Calculated properties

[r2SCAN] trigonal AlGa2As3 (P3m1), (11-20) surface plane, 4.0 Å film: surface energy σ = 0.61 J m⁻²
[PBEsol] cubic ordered Ba0.25Sr0.75Te (Pm-3m): formation energy per atom = -1.73 eV per atom